Relaxed structures from a DFT study of a Si dangling bond (backed by three O) near the interface of SiO2 on Si0.75Ge0.25(001) strained to Si

They can include metastable forms and reference structures, such as a clean host or a free molecule. Learned potentials proposed many of the starting structures, and made any amorphous part.

A reaction's end (Ge20H7O70Si113, net moment 1 μB), relaxed in r2SCAN:
210
Lattice="10.8886 0 0 0 10.8886 0 0.5327 0.1803 30.2467" pbc="T T T"
O 2.804 8.205 0.127
O 8.319 2.715 0.219
Si 4.396 4.131 0.617
Si 1.645 7.112 0.57
Si 3.924 9.329 0.602
Si 1.276 1.288 0.687
Si 7.239 1.573 0.732
Si 7.445 7.387 0.734
Si 9.134 9.115 0.724
Si 9.436 3.784 0.805
Si 2.8 5.426 1.823
Si 2.818 0.047 1.948
Si 8.316 5.531 1.938
Si 0.087 8.214 1.943
Si 5.571 8.212 1.913
Si 5.677 2.781 2.028
Si 8.279 10.86 2.07
Si 0.037 2.614 2.152
Si 4.195 6.785 3.233
Si 4.208 1.413 3.299
Si 1.491 4.078 3.293
Si 9.692 6.813 3.349
Si 1.462 9.562 3.32
Si 6.995 4.159 3.372
Si 6.841 9.559 3.381
Si 9.602 1.286 3.494
Si 2.862 8.18 4.63
Si 2.867 2.768 4.684
Ge 0.131 5.418 4.735
Ge 5.526 5.455 4.716
Si 8.287 8.194 4.683
Ge 5.499 0.03 4.764
Si 8.303 2.764 4.756
Ge 0.114 10.829 4.816
Ge 1.511 1.403 6.125
Si 4.183 4.086 6.13
Ge 1.528 6.841 6.105
Ge 6.936 6.847 6.119
Si 4.146 9.508 6.116
Ge 6.922 1.417 6.151
Si 9.654 4.067 6.156
Si 9.6 9.484 6.165
Si 11.007 2.732 7.533
Si 5.539 2.764 7.525
Si 8.294 5.437 7.497
Si 2.861 5.453 7.516
Si 5.535 8.201 7.503
Si 10.995 8.159 7.506
Si 2.835 10.88 7.507
Si 8.283 10.892 7.521
Si 4.176 1.387 8.847
Si 9.629 1.375 8.893
Si 1.505 4.075 8.87
Si 6.94 4.09 8.876
Si 4.196 6.837 8.886
Si 9.642 6.797 8.858
Si 1.468 9.52 8.864
Si 6.907 9.541 8.87
Si 2.873 2.744 10.248
Ge 10.994 5.408 10.248
Si 8.285 8.168 10.196
Ge 5.514 10.915 10.246
Si 8.29 2.751 10.269
Ge 5.563 5.444 10.268
Si 2.84 8.205 10.252
Ge 10.985 10.865 10.273
Si 9.585 9.477 11.624
Ge 1.524 1.376 11.657
Ge 6.881 1.42 11.68
Si 4.209 4.073 11.672
Si 9.646 4.068 11.683
Ge 1.503 6.797 11.651
Ge 6.967 6.836 11.675
Si 4.155 9.572 11.661
Si 11.029 2.722 13.028
Si 2.9 5.436 13.048
Si 10.925 8.107 12.987
Si 5.546 8.24 12.976
Si 8.213 10.828 12.965
Si 5.526 2.786 13.14
Si 8.325 5.436 13.075
Si 2.848 10.909 13.113
Si 9.596 1.292 14.23
Si 1.408 9.434 14.294
Si 1.545 4.061 14.389
Si 4.257 6.89 14.351
Si 6.869 9.531 14.408
Si 4.173 1.424 14.54
Si 6.967 4.138 14.482
Si 9.636 6.803 14.48
Si 10.886 10.754 15.566
Si 8.365 2.655 15.681
Si 2.794 8.163 15.68
Ge 11.08 5.414 15.8
Ge 5.758 5.742 15.822
Si 8.26 8.222 15.785
Si 3.014 2.976 15.927
Ge 5.569 10.922 15.885
O 1.062 0.892 16.278
Si 10.066 3.619 16.965
Si 7.289 1.166 17.131
Si 4.197 4.606 17.065
Si 1.804 6.579 17.103
Si 3.945 9.618 17.073
Si 9.407 9.76 17.077
Si 0.799 2.006 17.426
O 2.307 2.626 17.429
Ge 6.925 7.184 17.48
O 3.017 5.61 17.632
O 8.358 10.91 17.633
H 3.015 10.543 17.781
O 5.007 3.985 18.335
H 9.635 3.986 18.326
O 6.794 2.017 18.434
O 1.095 7.223 18.421
O 9.984 8.975 18.402
Si 5.326 8.569 18.59
O 11.195 1.204 18.745
Si 6.312 3.416 19.09
O 7.539 4.484 19.131
O 9.581 6.426 19.171
Si 10.623 7.681 19.151
Si 7.999 6.038 19.361
O 5.929 9.858 19.437
O 4.735 7.543 19.738
Si 10.911 1.241 20.333
O 5.843 3.124 20.593
O 11.032 8.144 20.647
O 9.321 1.182 20.696
O 0.66 2.612 20.867
O 7.734 6.344 20.949
Si 5.63 10.418 20.932
O 4.641 0.804 20.991
O 0.694 10.786 20.962
O 3.25 2.985 21.203
Si 4.543 7.68 21.346
Si 4.706 2.36 21.442
O 1.577 4.975 21.604
Si 10.923 9.446 21.6
O 7.027 10.9 21.559
O 3.019 7.283 21.706
Si 8.584 0.263 21.824
Si 1.774 3.356 21.762
O 4.912 9.212 21.757
O 9.343 9.722 21.853
O 5.503 6.683 22.17
Si 7 6.124 22.384
Si 2.312 6.081 22.528
O 6.976 4.563 22.839
O 5.19 2.543 22.98
O 0.777 9.168 23.001
H 2.986 0.145 23.204
O 8.73 0.985 23.255
O 1.525 2.819 23.263
O 3.458 5.259 23.322
O 1.31 6.689 23.633
O 7.679 6.98 23.581
Si 6.192 3.518 23.809
H 1.967 3.229 24.015
Si 0.641 8.057 24.167
O 9.992 7.756 24.462
Si 8.077 1.221 24.706
O 7.192 2.576 24.656
O 5.332 4.387 24.871
Si 3.905 5.133 24.861
Si 8.556 7.229 24.919
O 7.168 10.813 25.111
H 3.176 10.757 25.15
O 2.74 4.206 25.515
O 4.018 6.589 25.537
O 1.345 8.589 25.5
O 9.301 1.447 25.735
O 8.7 5.824 25.727
O 7.933 8.379 25.885
O 5.415 8.844 25.903
O 2.773 10.789 26.023
Si 6.859 9.572 26.121
O 0.729 2.728 26.359
Si 4.518 7.685 26.624
Si 2.107 9.447 26.636
Si 2.012 3.591 26.822
Si 10.138 2.253 26.852
O 9.326 3.622 27.202
Si 8.943 5.202 27.205
O 3.23 8.434 27.256
O 3.082 2.659 27.582
O 5.253 4.188 27.631
O 6.894 10.206 27.617
O 5.381 6.867 27.736
O 1.604 4.83 27.768
O 1.073 9.95 27.768
O 5.356 1.484 27.946
O 10.15 6.049 27.909
O 7.574 5.381 28.038
O 10.347 1.207 28.079
Si 4.543 2.849 28.233
Si 5.992 5.476 28.308
Si 6.129 0.262 28.69
Si 0.559 5.558 28.757
Si 11.014 10.784 28.776
O 9.899 9.773 29.393
O 1.357 6.761 29.486
H 7.697 7.337 29.545
O 5.082 10.224 29.51
O 7.207 0.953 29.671
O 4.414 3.137 29.825
O 10.911 4.47 29.818
O 5.739 5.398 29.915
H 2.338 2.423 29.959
O 0.959 0.357 30.078

A reaction's end (Ge20H7O70Si113, net moment 1 μB), relaxed in r2SCAN:
210
Lattice="10.8886 0 0 0 10.8886 0 0.5327 0.1803 30.2467" pbc="T T T"
O 2.815 8.211 0.094
O 8.327 2.718 0.227
Si 4.402 4.092 0.62
Si 1.675 7.108 0.588
Si 3.936 9.317 0.629
Si 1.298 1.32 0.728
Si 7.26 1.585 0.79
Si 7.456 7.383 0.764
Si 9.14 9.093 0.751
Si 9.424 3.786 0.863
Si 2.82 5.41 1.818
Si 0.095 8.198 1.949
Si 5.578 8.212 1.929
Si 2.832 0.044 1.955
Si 8.313 5.529 1.971
Si 5.675 2.773 2.052
Si 8.297 10.845 2.084
Si 0.04 2.619 2.18
Si 4.198 6.785 3.237
Si 4.208 1.41 3.316
Si 1.509 4.076 3.301
Si 1.47 9.552 3.322
Si 6.992 4.16 3.393
Si 9.695 6.816 3.366
Si 6.854 9.552 3.396
Si 9.603 1.282 3.513
Si 2.865 8.172 4.625
Si 2.872 2.767 4.688
Ge 0.133 5.41 4.738
Ge 5.52 5.454 4.729
Si 8.295 8.193 4.684
Si 8.298 2.762 4.759
Ge 0.119 10.819 4.821
Ge 5.501 10.909 4.77
Ge 1.515 1.402 6.129
Si 4.179 4.083 6.14
Ge 1.53 6.84 6.109
Ge 6.942 6.85 6.126
Si 4.143 9.498 6.118
Ge 6.921 1.416 6.158
Si 9.651 4.06 6.159
Si 9.599 9.478 6.17
Si 11.001 2.727 7.531
Si 5.532 2.761 7.526
Si 2.856 5.446 7.517
Si 8.293 5.429 7.494
Si 5.53 8.196 7.503
Si 10.989 8.154 7.504
Si 2.835 10.871 7.503
Si 8.282 10.886 7.519
Si 4.17 1.384 8.844
Si 9.623 1.374 8.888
Si 1.5 4.07 8.866
Si 6.938 4.085 8.871
Si 4.189 6.835 8.882
Si 9.635 6.796 8.854
Si 1.465 9.515 8.857
Si 6.904 9.537 8.867
Si 2.864 2.739 10.242
Ge 10.985 5.404 10.241
Si 2.834 8.203 10.244
Si 8.279 8.164 10.192
Ge 5.509 10.911 10.242
Si 8.284 2.749 10.262
Ge 5.555 5.437 10.261
Ge 10.976 10.858 10.265
Ge 1.496 6.796 11.644
Si 9.576 9.475 11.62
Ge 1.513 1.373 11.653
Ge 6.876 1.42 11.676
Si 4.2 4.067 11.667
Si 9.637 4.066 11.676
Ge 6.957 6.834 11.669
Si 4.145 9.571 11.655
Si 11.017 2.722 13.019
Si 2.892 5.433 13.037
Si 10.917 8.108 12.978
Si 5.534 8.24 12.967
Si 8.207 10.826 12.961
Si 5.514 2.782 13.135
Si 8.315 5.433 13.067
Si 2.839 10.906 13.107
Si 9.587 1.294 14.227
Si 4.245 6.892 14.341
Si 1.398 9.437 14.289
Si 1.534 4.062 14.376
Si 6.854 9.535 14.4
Si 4.162 1.42 14.535
Si 6.955 4.138 14.473
Si 9.625 6.806 14.466
Si 10.875 10.756 15.562
Si 8.347 2.654 15.677
Si 2.783 8.162 15.675
Ge 11.07 5.42 15.784
Ge 5.745 5.745 15.811
Si 8.249 8.227 15.77
Si 3.005 2.982 15.909
Ge 5.553 10.917 15.889
O 1.051 0.874 16.304
Si 10.052 3.628 16.944
Si 4.186 4.608 17.05
Si 7.275 1.165 17.132
Si 1.796 6.576 17.091
Si 3.93 9.608 17.083
Si 9.392 9.763 17.062
Si 0.789 2.028 17.409
O 2.298 2.639 17.417
Ge 6.91 7.195 17.464
O 3.01 5.611 17.633
O 8.348 10.91 17.64
H 3.003 10.529 17.8
O 4.993 3.98 18.325
H 9.642 3.987 18.316
O 6.783 2.01 18.448
O 1.093 7.219 18.418
O 9.976 8.98 18.392
Si 5.324 8.576 18.602
O 11.184 1.276 18.76
Si 6.304 3.422 19.073
O 7.533 4.487 19.112
Si 10.616 7.683 19.129
O 9.575 6.429 19.17
Si 7.987 6.045 19.321
O 5.902 9.889 19.443
O 4.786 7.555 19.795
Si 10.896 1.301 20.336
O 5.835 3.161 20.591
O 11.027 8.16 20.63
O 9.307 1.255 20.714
O 0.653 2.656 20.913
O 7.707 6.351 20.915
Si 5.602 10.473 20.922
O 0.659 10.825 20.947
O 4.6 0.851 20.991
O 3.244 3.06 21.24
Si 4.696 2.406 21.437
Si 4.585 7.728 21.392
Si 10.878 9.478 21.546
O 6.993 10.987 21.547
O 1.554 5.038 21.665
Si 8.558 0.299 21.795
Si 1.763 3.413 21.792
O 3.057 7.325 21.755
O 4.915 9.272 21.786
O 9.292 9.743 21.774
O 5.557 6.775 22.27
Si 7.049 6.161 22.377
Si 2.318 6.142 22.564
O 6.994 4.608 22.863
O 5.2 2.575 22.977
O 0.699 9.226 22.974
O 8.725 0.944 23.265
O 1.525 2.883 23.304
O 3.45 5.295 23.358
O 7.862 6.994 23.519
O 1.342 6.787 23.689
Si 6.209 3.54 23.802
H 1.959 3.337 24.032
Si 0.668 8.169 24.173
O 7.208 2.587 24.648
Si 8.087 1.229 24.707
O 10.07 7.876 24.68
O 5.343 4.391 24.88
Si 3.934 5.16 24.877
Si 8.611 7.248 24.924
O 7.158 10.84 25.166
O 1.497 8.843 25.404
O 4.092 6.636 25.526
O 2.758 4.278 25.578
O 9.332 1.442 25.718
O 8.748 5.839 25.717
O 7.826 8.335 25.853
O 5.332 8.994 26.061
Si 6.882 9.6 26.177
H 4.095 10.435 26.15
O 3.168 10.734 26.315
O 0.795 2.662 26.371
Si 4.556 7.662 26.679
H 3.147 0.731 26.765
Si 10.165 2.244 26.84
Si 2.059 3.553 26.844
Si 2.115 9.373 26.764
O 9.382 3.625 27.152
Si 9.013 5.205 27.189
O 3.204 8.333 27.315
O 3.185 2.517 27.441
O 5.32 4.146 27.605
O 5.446 6.835 27.735
O 1.095 10.057 27.749
O 6.994 10.194 27.676
O 10.268 6.016 27.845
O 5.387 1.406 27.91
O 1.685 4.69 27.904
O 7.641 5.368 28.021
O 10.332 1.214 28.08
Si 4.618 2.805 28.211
Si 6.062 5.431 28.317
Si 6.186 0.234 28.746
Si 0.608 5.521 28.804
Si 10.993 10.823 28.833
O 9.929 9.757 29.394
O 1.416 6.748 29.465
O 5.1 10.193 29.498
H 7.695 7.318 29.575
O 7.212 0.99 29.703
O 4.425 3.111 29.775
O 10.871 4.495 29.854
O 5.779 5.338 29.902
H 2.339 2.448 29.974
O 0.985 0.396 30.077

A reaction's end (Ge20H7O70Si113, net moment 1 μB), relaxed in r2SCAN:
210
Lattice="10.8886 0 0 0 10.8886 0 0.5327 0.1803 30.2467" pbc="T T T"
O 2.805 8.203 0.142
O 8.318 2.712 0.237
Si 4.386 4.123 0.619
Si 1.647 7.108 0.584
Si 3.926 9.324 0.618
Si 1.262 1.278 0.697
Si 7.239 1.569 0.748
Si 7.437 7.38 0.749
Si 9.123 9.106 0.737
Si 9.43 3.783 0.827
Si 2.803 5.424 1.836
Si 5.569 8.209 1.932
Si 2.814 0.045 1.955
Si 5.665 2.772 2.032
Si 8.307 5.528 1.955
Si 0.082 8.208 1.951
Si 8.278 10.855 2.084
Si 0.038 2.615 2.166
Si 4.192 6.783 3.249
Si 4.201 1.41 3.31
Si 1.491 4.079 3.306
Si 1.456 9.559 3.328
Si 6.982 4.154 3.38
Si 9.687 6.811 3.362
Si 6.838 9.558 3.397
Si 9.602 1.284 3.505
Si 2.857 8.18 4.64
Si 2.864 2.768 4.697
Ge 0.128 5.419 4.747
Ge 5.522 5.453 4.73
Si 8.285 8.194 4.697
Ge 5.494 0.03 4.776
Si 8.297 2.763 4.763
Ge 0.112 10.827 4.827
Ge 1.507 1.404 6.136
Si 4.178 4.087 6.143
Ge 1.523 6.843 6.117
Ge 6.932 6.847 6.131
Si 4.14 9.509 6.127
Ge 6.917 1.418 6.162
Si 9.648 4.067 6.164
Si 9.597 9.485 6.177
Si 11.002 2.734 7.543
Si 5.536 2.766 7.537
Si 8.291 5.439 7.508
Si 2.857 5.456 7.527
Si 5.531 8.202 7.513
Si 10.991 8.162 7.519
Si 2.831 10.883 7.519
Si 8.28 10.895 7.532
Si 4.172 1.391 8.859
Si 9.625 1.379 8.903
Si 1.5 4.079 8.88
Si 6.936 4.094 8.887
Si 4.192 6.84 8.897
Si 9.639 6.8 8.869
Si 1.464 9.524 8.875
Si 6.902 9.544 8.881
Si 8.282 8.173 10.207
Si 2.868 2.749 10.258
Si 8.287 2.756 10.279
Ge 5.56 5.449 10.279
Ge 10.991 5.413 10.259
Si 2.837 8.211 10.262
Ge 5.512 10.921 10.257
Ge 10.982 10.87 10.284
Si 9.581 9.484 11.635
Ge 1.519 1.383 11.669
Ge 6.878 1.427 11.691
Si 4.205 4.078 11.682
Si 9.642 4.075 11.693
Ge 1.501 6.803 11.661
Ge 6.963 6.843 11.686
Si 4.151 9.578 11.671
Si 11.024 2.73 13.038
Si 10.924 8.116 12.995
Si 5.543 8.249 12.986
Si 8.21 10.836 12.976
Si 2.898 5.444 13.056
Si 8.322 5.443 13.086
Si 2.845 10.916 13.124
Si 5.524 2.793 13.151
Si 9.59 1.302 14.242
Si 1.405 9.444 14.305
Si 1.541 4.071 14.396
Si 4.255 6.9 14.36
Si 6.864 9.542 14.42
Si 6.963 4.148 14.494
Si 9.634 6.813 14.487
Si 4.171 1.43 14.552
Si 10.884 10.767 15.576
Si 8.358 2.665 15.695
Si 2.793 8.172 15.69
Ge 11.077 5.426 15.806
Ge 5.758 5.757 15.831
Si 8.26 8.235 15.791
Si 3.013 2.989 15.931
Ge 5.564 10.93 15.902
O 1.062 0.905 16.284
Si 10.064 3.632 16.97
Si 4.196 4.618 17.068
Si 1.802 6.589 17.111
Si 3.942 9.62 17.093
Si 9.405 9.773 17.085
Si 7.283 1.177 17.15
Si 0.799 2.022 17.43
O 2.307 2.641 17.432
Ge 6.931 7.197 17.488
O 3.016 5.62 17.639
O 8.357 10.921 17.643
H 3.01 10.545 17.796
O 5.007 3.991 18.332
H 9.64 3.999 18.333
O 1.096 7.234 18.427
O 9.983 8.985 18.404
O 6.791 2.026 18.456
Si 5.338 8.583 18.608
O 11.191 1.227 18.749
Si 6.309 3.431 19.101
O 7.54 4.496 19.128
O 9.584 6.438 19.181
Si 10.624 7.695 19.159
Si 8.002 6.048 19.368
O 5.932 9.888 19.436
O 4.784 7.552 19.769
Si 10.915 1.277 20.338
O 5.831 3.167 20.605
O 11.035 8.17 20.649
O 9.326 1.228 20.708
O 0.667 2.654 20.857
Si 5.632 10.459 20.93
O 4.642 0.842 20.973
O 7.736 6.346 20.955
O 0.69 10.817 20.962
O 3.246 3.018 21.25
Si 4.579 7.713 21.375
Si 4.705 2.388 21.458
O 7.028 10.952 21.549
O 1.583 5.024 21.613
Si 10.918 9.476 21.597
O 3.054 7.308 21.718
Si 8.585 0.297 21.822
Si 1.761 3.401 21.774
O 4.93 9.252 21.763
O 9.335 9.751 21.835
O 5.541 6.738 22.226
Si 7.033 6.149 22.408
Si 2.334 6.117 22.542
O 6.988 4.592 22.876
O 5.213 2.558 22.988
O 0.76 9.2 22.999
H 2.923 0.383 23.293
O 8.73 0.998 23.263
O 1.456 2.89 23.273
O 3.472 5.272 23.329
O 7.77 6.999 23.576
O 1.361 6.744 23.662
Si 6.203 3.53 23.828
H 1.94 3.258 24.02
Si 0.692 8.117 24.189
O 10.063 7.777 24.555
Si 8.079 1.226 24.715
O 7.202 2.588 24.678
O 5.33 4.386 24.892
Si 3.909 5.143 24.869
Si 8.609 7.246 24.939
O 7.177 10.817 25.125
O 2.733 4.228 25.526
O 1.431 8.707 25.479
O 4.019 6.592 25.558
O 9.309 1.442 25.743
O 8.719 5.829 25.738
O 7.959 8.389 25.895
O 5.442 8.825 25.925
Si 6.873 9.571 26.128
O 2.893 10.797 26.08
O 0.746 2.706 26.375
H 3.026 0.689 26.627
Si 4.531 7.684 26.642
Si 2.158 9.492 26.683
Si 2.022 3.584 26.822
Si 10.145 2.242 26.861
O 9.345 3.616 27.208
Si 8.962 5.197 27.209
O 3.249 8.432 27.289
O 3.115 2.603 27.52
O 5.273 4.171 27.637
O 6.91 10.203 27.629
O 1.639 4.78 27.826
O 5.39 6.851 27.751
O 1.078 9.939 27.807
O 10.185 6.032 27.905
O 5.35 1.462 27.966
O 7.594 5.372 28.048
O 10.352 1.198 28.09
Si 4.556 2.841 28.235
Si 6.011 5.465 28.316
Si 6.143 0.245 28.706
Si 0.576 5.54 28.777
Si 10.999 10.769 28.799
O 9.876 9.76 29.403
O 1.372 6.749 29.495
O 5.092 10.21 29.524
H 7.687 7.332 29.559
O 7.212 0.952 29.683
O 4.372 3.148 29.815
O 10.905 4.471 29.842
H 2.31 2.388 29.935
O 5.753 5.375 29.922
O 0.923 0.341 30.116

A reaction's end (Ge20H7O70Si113, net moment 1 μB), relaxed in HSE06:
210
Lattice="10.8886 0 0 0 10.8886 0 0.5327 0.1803 30.2467" pbc="T T T"
O 2.824 8.206 0.12
O 8.327 2.721 0.254
Si 4.409 4.104 0.628
Si 1.684 7.104 0.609
Si 1.307 1.315 0.747
Si 3.939 9.314 0.654
Si 7.263 1.586 0.807
Si 7.47 7.388 0.793
Si 9.156 9.1 0.77
Si 9.425 3.785 0.887
Si 2.833 5.415 1.839
Si 5.585 8.211 1.949
Si 2.827 0.033 1.978
Si 8.318 5.53 1.995
Si 0.102 8.195 1.966
Si 5.674 2.774 2.061
Si 8.301 10.846 2.099
Si 0.043 2.612 2.194
Si 4.206 1.411 3.324
Si 1.516 4.071 3.307
Si 4.204 6.787 3.254
Si 1.473 9.544 3.341
Si 6.992 4.157 3.404
Si 9.699 6.817 3.38
Si 6.86 9.552 3.407
Si 9.604 1.282 3.527
Si 2.871 8.17 4.637
Si 2.876 2.766 4.696
Ge 0.139 5.406 4.743
Ge 5.522 5.453 4.74
Si 8.299 8.194 4.69
Si 8.3 2.763 4.765
Ge 0.119 10.815 4.831
Ge 5.502 10.91 4.775
Ge 1.517 1.402 6.134
Si 4.179 4.081 6.147
Ge 1.534 6.836 6.115
Ge 6.946 6.851 6.132
Si 4.146 9.498 6.124
Ge 6.923 1.416 6.162
Si 9.653 4.059 6.162
Si 9.598 9.476 6.178
Si 11 2.727 7.532
Si 5.533 2.761 7.527
Si 2.859 5.444 7.521
Si 8.297 5.426 7.494
Si 5.53 8.197 7.504
Si 10.99 8.152 7.504
Si 2.838 10.87 7.505
Si 8.282 10.885 7.52
Si 4.17 1.384 8.841
Si 9.621 1.375 8.885
Si 1.501 4.069 8.864
Si 6.941 4.084 8.867
Si 4.189 6.836 8.88
Si 9.635 6.795 8.85
Si 1.466 9.513 8.852
Si 6.905 9.536 8.865
Si 2.866 2.739 10.236
Ge 10.986 5.405 10.237
Si 2.833 8.204 10.24
Si 8.28 8.164 10.184
Ge 5.51 10.912 10.237
Si 8.284 2.748 10.258
Ge 5.557 5.437 10.253
Ge 10.977 10.857 10.257
Ge 1.514 1.371 11.643
Ge 1.495 6.798 11.641
Si 9.576 9.474 11.61
Si 4.142 9.572 11.646
Ge 6.876 1.42 11.674
Si 4.2 4.067 11.656
Si 9.635 4.067 11.667
Ge 6.957 6.835 11.661
Si 11.016 2.723 13.003
Si 2.895 5.432 13.026
Si 10.915 8.114 12.972
Si 5.53 8.241 12.954
Si 8.209 10.822 12.952
Si 5.51 2.784 13.126
Si 8.313 5.432 13.055
Si 2.838 10.905 13.098
Si 9.592 1.294 14.21
Si 4.242 6.893 14.328
Si 1.398 9.441 14.282
Si 1.532 4.06 14.355
Si 6.849 9.532 14.385
Si 4.157 1.421 14.523
Si 6.952 4.139 14.456
Si 9.618 6.809 14.451
Si 8.345 2.652 15.646
Si 10.87 10.757 15.551
Si 2.783 8.161 15.661
Ge 11.069 5.42 15.754
Ge 5.743 5.747 15.796
Si 8.232 8.219 15.756
Si 2.992 2.98 15.894
Ge 5.551 10.916 15.869
O 1.03 0.858 16.328
Si 10.044 3.633 16.91
Si 4.178 4.606 17.029
Si 9.376 9.757 17.034
Si 7.275 1.168 17.104
Si 1.791 6.573 17.07
Si 3.932 9.607 17.068
Si 0.775 2.035 17.404
O 2.283 2.642 17.395
Ge 6.902 7.189 17.461
O 3.002 5.609 17.608
O 8.344 10.912 17.607
H 3.005 10.528 17.779
O 4.994 3.984 18.298
H 9.615 4.01 18.27
O 6.784 2.024 18.411
O 1.077 7.212 18.391
O 9.966 8.969 18.354
Si 5.314 8.576 18.597
O 11.17 1.324 18.774
Si 6.296 3.422 19.054
O 7.523 4.487 19.116
Si 10.607 7.686 19.105
O 9.567 6.435 19.169
Si 7.984 6.041 19.326
O 5.89 9.884 19.44
O 4.77 7.56 19.787
Si 10.887 1.316 20.347
O 5.813 3.145 20.562
O 11.027 8.18 20.596
O 9.301 1.26 20.73
O 0.639 2.66 20.946
O 7.716 6.341 20.921
Si 5.598 10.463 20.92
O 0.654 10.835 20.934
O 4.596 0.838 20.992
O 3.232 3.042 21.245
Si 4.688 2.395 21.425
Si 4.582 7.725 21.384
Si 10.878 9.485 21.524
O 6.993 10.97 21.537
O 1.558 5.03 21.682
Si 8.553 0.29 21.795
Si 1.762 3.408 21.811
O 3.06 7.314 21.754
O 4.911 9.265 21.783
O 9.294 9.742 21.758
O 5.562 6.777 22.253
Si 7.049 6.159 22.377
Si 2.318 6.142 22.571
O 6.979 4.608 22.863
O 5.204 2.569 22.957
O 0.697 9.224 22.951
O 8.713 0.916 23.272
O 1.537 2.881 23.323
O 3.445 5.303 23.373
O 7.852 6.982 23.531
O 1.337 6.797 23.682
Si 6.2 3.531 23.792
H 1.955 3.346 24.05
Si 0.659 8.177 24.156
O 7.204 2.581 24.629
Si 8.085 1.229 24.709
O 10.061 7.887 24.658
O 5.326 4.361 24.877
Si 3.933 5.154 24.886
Si 8.61 7.255 24.927
O 7.159 10.85 25.193
O 1.48 8.852 25.39
O 4.122 6.627 25.529
O 2.75 4.295 25.596
O 9.334 1.466 25.705
O 8.768 5.86 25.734
O 7.828 8.348 25.851
O 5.335 8.992 26.075
H 4.096 10.392 26.135
Si 6.882 9.605 26.194
O 3.176 10.712 26.295
O 0.798 2.67 26.385
H 3.167 0.704 26.741
Si 4.561 7.657 26.683
Si 2.107 9.367 26.749
Si 10.167 2.251 26.838
Si 2.061 3.56 26.859
O 9.387 3.632 27.154
Si 9.022 5.213 27.201
O 3.194 8.321 27.291
O 3.194 2.533 27.448
O 5.339 4.145 27.617
O 5.441 6.833 27.747
O 1.097 10.052 27.74
O 6.979 10.194 27.694
O 5.383 1.411 27.944
O 1.68 4.685 27.926
O 10.273 6.013 27.87
O 7.646 5.381 28.022
O 10.327 1.2 28.06
Si 4.621 2.816 28.224
Si 6.069 5.434 28.326
Si 6.184 0.238 28.771
Si 0.611 5.517 28.829
Si 11.004 10.827 28.826
O 9.954 9.765 29.417
O 1.426 6.735 29.493
O 5.108 10.2 29.534
H 7.714 7.315 29.607
O 7.216 0.991 29.721
O 4.419 3.138 29.781
O 10.871 4.5 29.881
O 5.79 5.342 29.91
O 1.012 0.427 30.044
H 2.387 2.46 30.034
